Calculated properties

WCo2Pt (space group #119) by DFT-r2SCAN -> cell volume per atom 13.0 Å³/atom